Calculated properties

Ta2GaC MAX phase (P6_3/mmc, #194), Re on the Ta site, 1 in 16 by r²SCAN -> D(E) averaged from about 0.4 eV below to about 0.4 eV above EF 0.354 states/eV per atom
Y3Pd2Ga (P4/mmm, #123) by HISS -> D(E) averaged from about 0.4 eV below to about 0.4 eV above EF 0.433 states/eV per atom
cubic trivanadium silicide by PBEsol -> D(E) averaged from about 0.4 eV below to about 0.4 eV above EF 1.247 states/eV per atom
Ta2Nb4As3P3 (Cm, #8) by HSE06 -> D(E) averaged from about 0.4 eV below to about 0.4 eV above EF 0.165 states/eV per atom
Nb2VS6 (Cm, #8) by vdW-DF2 -> D(E) averaged from about 0.4 eV below to about 0.4 eV above EF 0.446 states/eV per atom, near-EF spin polarization -38.50 %, largest local spin magnetic moment μ_spin 1.290 Bohr magnetons
Sc4IrPt2Zn (R-3m, #166), Zr on the Sc site (8-fold site), 1 in 16 by r²SCAN -> D(E) averaged from about 0.4 eV below to about 0.4 eV above EF 0.562 states/eV per atom
Zr2VCo3 (R-3m, #166) by LAK -> D(E) averaged from about 0.4 eV below to about 0.4 eV above EF 0.807 states/eV per atom
ordered Sn0.5Ge0.1875Si0.3125 (Pm, #6), In on the Sn site (site 7 of 8), 1 in 16 by r²SCAN -> D(E) averaged from about 0.4 eV below to about 0.4 eV above EF 0.115 states/eV per atom
Ti2Cu2Al11Ga (C2/m, #12), middle pair by HISS -> D(E) averaged from about 0.4 eV below to about 0.4 eV above EF 0.230 states/eV per atom
HfTiSe2Te2 (P3m1, #156), P on the Te site (site 2 of 4), 1 in 12 by rVV10 -> D(E) averaged from about 0.4 eV below to about 0.4 eV above EF 0.377 states/eV per atom
Sr5Al6 (P-6m2, #187) by LDA -> D(E) averaged from about 0.4 eV below to about 0.4 eV above EF 0.611 states/eV per atom
V2Au3 (P4/nmm, #129) by PBEsol (remark: not the ground state) -> D(E) averaged from about 0.4 eV below to about 0.4 eV above EF 0.987 states/eV per atom, near-EF spin polarization 32.38 %, largest local spin magnetic moment μ_spin 1.516 Bohr magnetons
AuAl (P4/nmm), neutral Al vacancy, 32-atom cell by PBEsol -> D(E) averaged from about 0.4 eV below to about 0.4 eV above EF 0.223 states/eV per atom
Y5Ge3 (P6_3/mcm, #193), Sb on the Ge site, 1 in 12 by r2SCAN+SOC -> D(E) averaged from about 0.4 eV below to about 0.4 eV above EF 0.551 states/eV per atom
CaLaAl2Si2 (P-3m1, #164), Zr on the Ca site, 1 in 4 by HISS -> D(E) averaged from about 0.4 eV below to about 0.4 eV above EF 0.259 states/eV per atom
NbWS3Te (Pmm2, #25) by LDA -> D(E) averaged from about 0.4 eV below to about 0.4 eV above EF 0.465 states/eV per atom
RuPt (P4/mmm), neutral O interstitial, 32-atom cell by TM -> D(E) averaged from about 0.4 eV below to about 0.4 eV above EF 1.345 states/eV per atom
LiLaGe2 (Pnma, #62) by r²SCAN -> D(E) averaged from about 0.4 eV below to about 0.4 eV above EF 0.253 states/eV per atom
Au3GaAl2 (P2_1/m, #11), neutral antisite Al on the Ga sublattice, 24-atom cell by r2SCAN+D3(BJ)+SOC -> D(E) averaged from about 0.4 eV below to about 0.4 eV above EF 0.257 states/eV per atom
Zr6PtSb2 (P31m) by r2SCAN+SOC -> D(E) averaged from about 0.4 eV below to about 0.4 eV above EF 0.659 states/eV per atom
Hf3AlN (Cmcm), Ru substituting for Hf (15-fold site), 1 in 18 by r2SCAN+D3(BJ)-ATM -> D(E) averaged from about 0.4 eV below to about 0.4 eV above EF 0.455 states/eV per atom
Ta2Mo2S5Se3 (P3m1, #156), neutral vacant Se site (site 2 of 3), 48-atom cell by LDA (remark: doubtful: the cells may differ in a second way, such as a distortion that only some of them made, so their differences needn't come from the stated change) -> D(E) averaged from about 0.4 eV below to about 0.4 eV above EF 0.429 states/eV per atom
TaNb2Mo3 (Pmma, #51) by r²SCAN -> D(E) averaged from about 0.4 eV below to about 0.4 eV above EF 0.730 states/eV per atom
Ti2CuH2 (I4/mmm, #139) by HSE06 -> D(E) averaged from about 0.4 eV below to about 0.4 eV above EF 0.372 states/eV per atom